Simulation summary

Q: What does HSE06 give for Ru2B (P4_2/mnm, tetragonal)?
A: The max. atomic moment is 1.29 μ_B and the μ0M is 0.94 T.